Calculations on Mo-site Cr in ε-MoO₃ (1 of 8 replaced) with r2SCAN-L (remark: doubtful: it includes the strain energy of another functional's geometry) yield an energy of substitution of 2.38 eV.
With PET-OMat-S (machine-learned potential), we obtain for Pb substituting for In (site 3 of 3) in In3N2P [Cmc21] (1 in 12) an energy of substitution of 1.28 eV.
Calculations on Si substituting for Ga (site 2 of 2) in Ga3Al2B3P8 [P222] (1 in 6) with DFT (r2SCAN) (remark: doubtful) yield an energy of substitution of 1.26 eV.
With rVV10, we obtain for Te-site S in ordered ZnSe₀.₇₅Te₀.₂₅ [Pmm2, No. 25] (1 of 4 replaced) an energy of substitution of -0.77 eV.